Calculated properties

Crystal  Space group  Method  Largest altermagnetic splitting between spin-up and spin-down bands [eV]  Average altermagnetic spin splitting [eV]
Fe2VO5  C2/c, No. 15  r2SCAN+U  0.45  0.163